IrO2 [P42/mnm], dissolved La, rich limits set by the pure elements or spontaneous vacancies, ignoring other compounds | r²SCAN (remark: this method missed its lab check; this route is in doubt) | Q (V_Ir mechanism, equilibrium, Ir-rich, from the most stable site): 7.39 eV | equilibrium activation energy for diffusion by the Ir vacancy mechanism, relative to its most stable site (O-rich limit): 4.53 eV
IrSi [No. 62], Y impurity, rich limits set by the pure elements or spontaneous vacancies, ignoring other compounds | r²SCAN (remark: this method missed its lab check; this route is in doubt) | Q (V_Ir mechanism, equilibrium, Ir-rich, from the most stable site): 4.36 eV | equilibrium activation energy for diffusion by the Ir vacancy mechanism, relative to its most stable site (Si-rich limit): 2.03 eV